When Lu1 Mg2 (space group No. 63) (compare: structure) is calculated with RPBE, the DFT-RPBE band gap energy Eg is 0.00 eV.

We ran r2SCAN on Al1 Pt1 Ta1 (space group No. 216) and found that its net magnetization is 0.0 μB per atom.